DFT results

## amorphous SiO$_{2}$ with a surface OH density of 4.1 nm⁻², band of the bend of OH bonded to Si (the higher in wavenumber of 2 such; one mode per cell) at the reacting site after the step O-H* + SiMe3(OMe) → O-SiMe2(OMe)* + CH4, 1.5 nm² cell
r²SCAN+rVV10 results
remark: such values missed their lab check in r2SCAN+rVV10; one small patch, and a learned potential made the glass; the product may have lower forms
harmonic frequency: 1218 1/cm